Task: estimate the optB88-vdW//rev-vdW-DF2 result for the reaction Rh(C2H4)2(acac)* → Rh(C2H4)2* + acac* on Rh(211) precovered with 11.2 B per nm² (1.78 nm² cell, acac: acetylacetonate) (remark: the same calculation in rev-vdW-DF2 missed its lab check on clean surfaces' barriers).
Answer: activation barrier from the adsorbed reactant 0.44 eV

Q: What does r²SCAN+rVV10//rev-vdW-DF2 give for the bond-breaking step HCHO* → HCO* + hydrogen adatom on ruthenium (0001) with a preadsorbed CH2CHCH2 density of 2.9 nm⁻² (lateral cell area: 1.02 nm²) (remark: the same calculation in rev-vdW-DF2 missed its lab check on clean surfaces' barriers)?
A: The activation barrier from the adsorbed reactant is 0.15 eV and the energy of the transition state less that on the clean surface, both relative to the gas is -0.09 eV.